Computed values

With r²SCAN, we obtain for the neutral H interstitial (H(i)) in VCoSi (R-3m) (24-atom cell) a largest shift of a host atom of 0.089 Å.
With r²SCAN, we obtain for neutral interstitial As (As(i)) in In4GaAs3Sb2 (Cm) (30-atom cell) a largest shift of a host atom of 1.132 Å.
With GGA-PBEsol, we obtain for a neutral S vacancy (site 1 of 3) in MgGd3AlS7 (P63) (24-atom cell) a largest shift of a host atom of 0.379 Å.
Calculations on the neutral Cu interstitial (Cu(i)) in Ga5AlAs2Sb4 (Pmm2) (24-atom cell) with r²SCAN yield a largest shift of a host atom of 0.075 Å.
With r²SCAN, we obtain for the neutral H interstitial (H(i)) in Cd5ZnTe6 (Pm) (24-atom cell) a largest shift of a host atom of 0.636 Å.
With r²SCAN, we obtain for neutral interstitial Tl (Tl(i)) in HgTl2F2 (I4/mmm) (25-atom cell) a largest shift of a host atom of 1.209 Å.
Calculations on the neutral H interstitial (H(i)) in Ti2WMoS8 (Imm2) (24-atom cell) with r2SCAN+D3(BJ) yield a largest shift of a host atom of 0.129 Å.
With r²SCAN, we obtain for the neutral C interstitial (C(i)) in Sr3LaFe4O12 (Im-3m) (40-atom cell) a largest shift of a host atom of 0.864 Å.
Calculations on neutral interstitial Zn (Zn(i)) in LaZnGa3 (I4mm) (25-atom cell) with r²SCAN yield a largest shift of a host atom of 0.491 Å.
Calculations on the neutral N interstitial (N(i)) in Zr10In3Bi3 (P-62m) (32-atom cell) with r²SCAN yield a largest shift of a host atom of 0.200 Å.
Calculations on the neutral Li interstitial (Li(i)) in SrZrGeO5 (C2/c) (32-atom cell) with r²SCAN yield a largest shift of a host atom of 0.408 Å.
With HSE, we obtain for the neutral O interstitial (O(i)) in K2CdAsH (P2_1/m) (30-atom cell) a largest shift of a host atom of 0.710 Å.
Calculations on the neutral O interstitial (O(i)) in ordered W0.5Mo1.5C (P2) (24-atom cell) with r²SCAN yield a largest shift of a host atom of 0.213 Å.
With r²SCAN, we obtain for a neutral Sr vacancy in Sr2CoPtN (P4/mmm) (30-atom cell) a largest shift of a host atom of 0.538 Å.
With r²SCAN, we obtain for the neutral In vacancy (V(In)) (site 2 of 3) in In3NAsSb (Cm) (36-atom cell) a largest shift of a host atom of 0.575 Å.
Calculations on the neutral O interstitial (O(i)) in Sc2Co3Pt (R-3m) (24-atom cell) with GGA-PBEsol yield a largest shift of a host atom of 0.299 Å.
With r²SCAN, we obtain for a neutral C interstitial in Hf2Pt9Pd (P4/mmm) (24-atom cell) a largest shift of a host atom of 0.093 Å.
With r²SCAN, we obtain for neutral interstitial Pt (Pt(i)) in IrPtGe (F-43m) (24-atom cell) a largest shift of a host atom of 0.100 Å.
Calculations on a neutral H interstitial in HfAuAg (I4mm) (27-atom cell) with r²SCAN yield a largest shift of a host atom of 0.265 Å.
With r²SCAN, we obtain for the neutral H interstitial (H(i)) in SnSb3 (Pmm2) (32-atom cell) a largest shift of a host atom of 0.724 Å.
Calculations on the neutral O vacancy (V(O)) in zircon-type scandium orthoarsenate (36-atom cell) with r²SCAN yield a largest shift of a host atom of 0.328 Å.
Calculations on the neutral H interstitial (H(i)) in In5P2AsSb2 (Cm) (30-atom cell) with r²SCAN yield a largest shift of a host atom of 0.528 Å.
Calculations on neutral interstitial N (N(i)) in Nb2V2CN3 (P3m1) (32-atom cell) with r²SCAN yield a largest shift of a host atom of 0.631 Å.
With r²SCAN, we obtain for the neutral O interstitial (O(i)) in MgRh2Al (Fm-3m) (32-atom cell) a largest shift of a host atom of 0.377 Å.
Calculations on the neutral O vacancy (V(O)) (6-fold site) in dicalcium manganate (Cmce) (28-atom cell) with r²SCAN (remark: not the ground state) yield a largest shift of a host atom of 0.255 Å.
With GGA-PBEsol, we obtain for neutral interstitial B (B(i)) in W2MnB2 (P4/mbm) (30-atom cell) (remark: not the ground state; doubtful) a largest shift of a host atom of 0.286 Å.
Calculations on the neutral Al vacancy (V(Al)) in C15 ytterbium dialuminide (24-atom cell) with r²SCAN yield a largest shift of a host atom of 0.052 Å.
Calculations on neutral interstitial O (O(i)) in double perovskite LiLa2RuO6 (40-atom cell) with r²SCAN (remark: not the ground state) yield a largest shift of a host atom of 0.800 Å.
Calculations on neutral interstitial Mo (Mo(i)) in MoCoGe4 (Pmc2_1) (24-atom cell) with r²SCAN yield a largest shift of a host atom of 1.371 Å.
Calculations on neutral interstitial Te (Te(i)) in ordered PtSe1.8Te0.2 (P3m1) (45-atom cell) with r2SCAN+D3(BJ) yield a largest shift of a host atom of 0.895 Å.
With r²SCAN, we obtain for a neutral Se interstitial in ZnAl2Se4 (P-42m) (56-atom cell) a largest shift of a host atom of 1.017 Å.
With r²SCAN, we obtain for the neutral Zr vacancy (V(Zr)) (site 1 of 2) in Zr6Pb2O (P4/mnc) (36-atom cell) a largest shift of a host atom of 0.070 Å.